At the RPBE on r2SCAN geometries level, solute Ca atoms in RuAl (space group Pm-3m) (rich limits set by the pure elements or spontaneous vacancies, ignoring other compounds) (remark: the same calculation in r2SCAN missed its lab check; this route is in doubt) shows a Q (V_Ru mechanism, equilibrium, Ru-rich, from the most stable site) of 3.45 eV, an activation energy for Al-vacancy-mediated diffusion at equilibrium under Ru-rich conditions, referenced to the most stable site of 4.97 eV, an activation energy for Ru-vacancy-mediated diffusion at equilibrium under Al-rich conditions, referenced to the most stable site of 2.09 eV and a Q (V_Al mechanism, equilibrium, Al-rich, from the most stable site) of 8.69 eV.
At the PBEsol on r2SCAN geometries level, solute Re atoms in RuTi (space group Pm-3m) (rich limits set by the pure elements or spontaneous vacancies, ignoring other compounds) (remark: the same calculation in r2SCAN missed its lab check) shows a Q (V_Ru mechanism, equilibrium, Ru-rich, from the most stable site) of 7.17 eV and an activation energy for Ru-vacancy-mediated diffusion at equilibrium under Ti-rich conditions, referenced to the most stable site of 5.66 eV.